Simulation summary

Compound  Space group  Case  measured  Method  Remark  Result
cubic FePb2TaO6  Fm-3m  uniaxially strained by -2% along [001]  -  DFT (PBE)  not the ground state  density 10.03 g cm⁻³; mean nearest-neighbor separation 2.124 Å; shortest O–neighbor distance in the first coordination shell 1.948 Å; maximum distance from O to its first-shell neighbors 2.007 Å; average lateral strain -2.103 %
monoclinic ZrNbGe2Si2  C2  -  -  DFT (PBEsol)  -  density 6.698 g cm⁻³; mean nearest-neighbor separation 2.629 Å; lattice parameter a 5.012 Å; lattice parameter b 8.598 Å; c 5.094 Å; angle between the a and c axes of the conventional cell 119.4 °
tetragonal TiVO4  I-4m2  F222 starting geometry  -  DFT (PBEsol)  -  density 4.128 g cm⁻³; mean nearest-neighbor separation 1.908 Å; lattice parameter a 3.740 Å; c 9.363 Å; shortest V nearest-neighbor distance 1.900 Å
Sr4ScNbO8  C2/m  -  -  DFT (PBE)  -  density 4.880 g cm⁻³; mean nearest-neighbor separation 2.146 Å; lattice parameter a 13.40 Å; lattice parameter b 4.047 Å; c 8.118 Å; angle between the a and c axes of the conventional cell 107.7 °
Sr2TiTaO6  P4/mmm  -  -  DFT (r2SCAN)  -  density 6.564 g cm⁻³; mean nearest-neighbor separation 2.134 Å; lattice parameter a 3.983 Å; c 7.975 Å; average Ti-site bond length (6 nearest neighbors) 1.994 Å
rhombohedral In2SbAs  R3m  -  -  DFT (r2SCAN)  -  density 5.562 g cm⁻³; mean nearest-neighbor separation 2.709 Å; lattice parameter a 4.481 Å; c 43.92 Å; average Sb-site bond length (4 nearest neighbors) 2.798 Å
orthorhombic HfCr3N4  Cmmm  -  -  DFT (PBEsol)  -  density 8.668 g cm⁻³; mean nearest-neighbor separation 2.071 Å; lattice parameter a 5.883 Å; lattice parameter b 8.410 Å; c 3.024 Å; average Cr-site bond length (6 nearest neighbors) 2.087 Å
cubic LuYCo4  F-43m  uniaxially strained by -2% along [110]  -  DFT (PBE)  -  density 9.257 g cm⁻³; mean nearest-neighbor separation 2.627 Å; shortest Y–neighbor distance in the first coordination shell 2.912 Å; maximum distance from Y to its first-shell neighbors 3.089 Å; average lateral strain 0.793 %
cubic CuPdNiZn  F-43m  -  -  DFT (PBE)  -  density 9.419 g cm⁻³; mean nearest-neighbor separation 2.563 Å; lattice parameter a 5.919 Å; average Zn-site bond length (8 nearest neighbors) 2.563 Å
tetragonal W2N  P42/mnm  -  W2N (cubic, Fm-3m): density = 17.8 g/cm³ (298 K)  DFT (PBEsol)  -  density 17.16 g cm⁻³; mean nearest-neighbor separation 2.013 Å; lattice parameter a 5.099 Å; c 2.841 Å; average W-site bond length (3 nearest neighbors) 2.094 Å
tetragonal CoFe2Pt  P4/mmm  -  -  DFT (PBEsol)  not the ground state  density 12.66 g cm⁻³; mean nearest-neighbor separation 2.556 Å; lattice parameter a 3.672 Å; c 3.558 Å; average Co-site bond length (12 nearest neighbors) 2.570 Å
Rb2AgInCl6 double perovskite  Fm-3m  -  -  DFT (PBEsol)  -  density 3.681 g cm⁻³; mean nearest-neighbor separation 2.756 Å; lattice parameter a 10.30 Å; average Rb-site bond length (12 nearest neighbors) 3.644 Å
hexagonal RhSe2  P63/mmc  -  RhSe2 (pyrite, Pa-3): density = 8.03 g/cm³ (powder, experimental density)  PBE+D3(BJ)  -  density 7.389 g cm⁻³; mean nearest-neighbor separation 2.511 Å; lattice parameter a 3.462 Å; c 11.30 Å; shortest Rh nearest-neighbor distance 2.511 Å
cubic SbO2  Fm-3m  -  SbO2 (orthorhombic, Pna21): density = 6.64 g/cm³ (298 K)  DFT (PBEsol)  -  density 7.048 g cm⁻³; mean nearest-neighbor separation 2.274 Å; lattice parameter a 5.253 Å; shortest Sb nearest-neighbor distance 2.274 Å
CdPbO2  P21/m  -  -  DFT (PBEsol)  -  density 7.803 g cm⁻³; mean nearest-neighbor separation 2.198 Å; angle between the a and c axes of the conventional cell 99.79 °
trigonal Mg3Cd5O8  P3m1  -  -  DFT (PBEsol)  -  density 5.417 g cm⁻³; mean nearest-neighbor separation 2.067 Å; lattice parameter a 3.449 Å; c 22.71 Å; average Cd-site bond length (4 nearest neighbors) 2.176 Å
monoclinic Mg4SSe3  Cm  ordering with Cm symmetry, 46% of pairs unlike  -  DFT (PBEsol)  -  density 3.018 g cm⁻³; mean nearest-neighbor separation 2.504 Å; lattice parameter a 13.38 Å; lattice parameter b 8.341 Å; c 9.844 Å; angle between the a and c axes of the conventional cell 132.8 °
tetragonal YSc2InN4  I4/mmm  -  -  DFT (r2SCAN)  -  density 5.763 g cm⁻³; mean nearest-neighbor separation 2.310 Å; lattice parameter a 4.667 Å; c 9.250 Å; average In-site bond length (6 nearest neighbors) 2.323 Å
Ba2TiRuO6  P4/mmm  -  -  DFT (PBE)  -  density 6.608 g cm⁻³; mean nearest-neighbor separation 2.169 Å; lattice parameter a 4.013 Å; c 8.106 Å; average Ba-site bond length (12 nearest neighbors) 2.847 Å
CdHgSeTe  P3m1  -  -  DFT (PBE)  -  density 6.453 g cm⁻³; mean nearest-neighbor separation 2.739 Å; lattice parameter a 4.555 Å; c 7.441 Å; average Hg-site bond length (4 nearest neighbors) 2.788 Å
orthorhombic YZrNO2  Pmma  -  -  DFT (r2SCAN)  -  density 5.385 g cm⁻³; mean nearest-neighbor separation 2.098 Å; lattice parameter a 5.973 Å; lattice parameter b 3.874 Å; c 6.027 Å; mean radius of the first coordination shell around the yttrium site 2.179 Å
monoclinic Se  C2/m  -  Se (phase not stated): density = 4.79 g/cm³ (given as specific gravity)  DFT (PBE)  -  density 5.653 g cm⁻³; mean nearest-neighbor separation 2.678 Å; lattice parameter a 6.946 Å; lattice parameter b 3.872 Å; c 5.178 Å; angle between the a and c axes of the conventional cell 91.88 °
trigonal ZnHgS2  P3m1  -  -  DFT (PBE)  -  density 5.851 g cm⁻³; mean nearest-neighbor separation 2.419 Å; lattice parameter a 4.022 Å; c 6.686 Å; average Zn-site bond length (4 nearest neighbors) 2.407 Å
hexagonal CrN  P63/mmc  -  CrN (NaCl type, Fm-3m): density = 6.1 g/cm³ (X-ray density, X-ray powder diffraction)  DFT (PBEsol)  -  density 6.985 g cm⁻³; mean nearest-neighbor separation 1.998 Å; lattice parameter a 2.666 Å; c 5.099 Å; average Cr-site bond length (6 nearest neighbors) 1.998 Å
orthorhombic SnSiO4  P21212  -  -  DFT (PBEsol)  -  density 5.989 g cm⁻³; mean nearest-neighbor separation 1.829 Å; lattice parameter a 4.369 Å; lattice parameter b 4.913 Å; c 5.446 Å; average Sn-site bond length (6 nearest neighbors) 2.042 Å
Al  Fm-3m  -  density = 2.698 g/cm³ (fcc, 298 K), a = 4.04 Å  DFT (PBEsol)  -  density 2.759 g cm⁻³; mean nearest-neighbor separation 2.842 Å; lattice parameter a 4.020 Å; average Al-site bond length (12 nearest neighbors) 2.842 Å
rutile NbO2  -  -  density = 5.9 g/cm³ (rutile type), a = 4.82, c = 2.98 Å (C4 (rutile type))  DFT (PBEsol)  -  density 5.932 g cm⁻³; mean nearest-neighbor separation 2.012 Å; lattice parameter a 4.922 Å; c 2.886 Å; average Nb-site bond length (6 nearest neighbors) 2.043 Å
VN  P63mc  -  VN (cubic, Fm-3m): density = 6.11 g/cm³  DFT (PBEsol)  -  density 5.156 g cm⁻³; mean nearest-neighbor separation 1.853 Å; lattice parameter a 2.974 Å; c 5.462 Å; average V-site bond length (4 nearest neighbors) 1.910 Å
monoclinic ZrVSiGe  Pm  -  -  DFT (PBEsol)  -  density 6.388 g cm⁻³; mean nearest-neighbor separation 2.526 Å; lattice parameter a 5.121 Å; lattice parameter b 3.730 Å; c 6.617 Å; angle between the a and c axes of the conventional cell 92.49 °
hexagonal Be3GaPBi2  P-6m2  -  -  DFT (PBE)  -  density 6.330 g cm⁻³; mean nearest-neighbor separation 2.399 Å; lattice parameter a 3.819 Å; c 11.34 Å; average Ga-site bond length (12 nearest neighbors) 3.478 Å
vacancy-ordered double perovskite Rb2SeBr6  -  -  -  DFT (r2SCAN)  -  density 4.040 g cm⁻³; mean nearest-neighbor separation 2.846 Å; lattice parameter a 10.62 Å; average Rb-site bond length (12 nearest neighbors) 3.757 Å
Cu  Fm-3m  -  density = 8.96 g/cm³ (cubic, 298 K)  DFT (PBE)  doubtful  density 8.885 g cm⁻³